hexagonal gallium nitride, vacancy–O complex ($\mathrm{Vac_{N}}$–$\mathrm{O_{N}}$), spin state with total moment 0 μB for defect charge +2 and 1 μB for defect charge +1, metastable form of the defect at charge +2 by HSE06 (remark: the pair isn't bound at some charges; such energies were too low in their lab check) => vertical emission energy for radiative capture of an electron by the defect in charge state +2 0.06 eV, optical ionization energy (vertical) for electron detrapping from charge +1 1.54 eV, vertical emission energy for radiative capture of a hole by the defect in charge state +1 1.67 eV, Franck-Condon photoionization energy for hole release from charge +2 3.15 eV
m-hafnium oxide, La–C complex ($\mathrm{La_{Hf}}$–$\mathrm{C_{O}}$), O site with 4 Hf ligands, mean bond length 2.20 Å, net spin moment 0 μB when the charge is -1 and 1 μB when it is -2, metastable geometry at charge -1 by HSE06 (remark: a lower electronic state was found; the host also self-traps holes; such energies were too low in their lab check) => vertical emission energy for radiative capture of a hole by the defect in charge state -2 1.82 eV, Franck-Condon photoionization energy for hole release from charge -1 3.53 eV